## hexagonal wurtzite Al0.67Sc0.33N(0001) slab between the Ti-terminated (111) surfaces of two TiN electrodes shorted together, 8 cation planes thick, ordered alloy with zigzag chains of the rarer cation, rock-salt TiN strained to fit the film, abrupt single-domain model, polarized from bottom to top, with one added H atom in the bottom electrode, one per 55 Å², neutral cell
r2SCAN+rVV10 results
remark: not checked against measurements; the electrode is strained by up to 5.6%
defect formation energy of the additional H, from H2 at 0 K, without corrections: 2.57 eV
Bader electron transfer from the defect to the bottom electrode atoms: -0.19
electrons transferred from defect to top-electrode atoms (Bader): -0.12
Bader charge of the added H: -0.34 e
depth of the added H past the electrode's first metal plane: 2.85 Å